Computed values

1. beta-Si3N4 [P63/m], interstitial Ag, charge 0, spin 1/2, about C3h symmetry, nucleus: Si with 4 N at 1.73 to 1.74 Å, 6.05 Å from the atom with the most spin, mean of 6 alike: DD-PBE0 on HSE06 geometries (remark: the isotropic part lacks core polarization) isotropic HFCC of ²⁹Si -2.08 MHz, A_dip(²⁹Si) (A∥ = A_iso + 2A_dip) -0.05 MHz
2. 3C-SiC [F-43m], Au on Si's site, 3C polytype, charge -1, spin 1, about C3v symmetry, nucleus: Si with 4 C at 1.85 to 1.90 Å, 3.09 Å from the atom with the most spin, mean of 6 alike: HSE (remark: the ground state is unsure; the isotropic part lacks core polarization) isotropic HFCC of ²⁹Si 5.91 MHz, A_dip(²⁹Si) (A∥ = A_iso + 2A_dip) -0.30 MHz
3. diamond cubic Si [Fd-3m], Au on Si's site next to S on Si's site, charge 0, spin 1/2, about Cs symmetry, nucleus: Si with 4 Si at 2.36 to 2.37 Å, 5.91 Å from the atom with the most spin, mean of 2 alike: PBEsol on HSE06 geometries (remark: the isotropic part lacks core polarization) isotropic HFCC of ²⁹Si -32.0 MHz, A_dip(²⁹Si) (A∥ = A_iso + 2A_dip) -3.84 MHz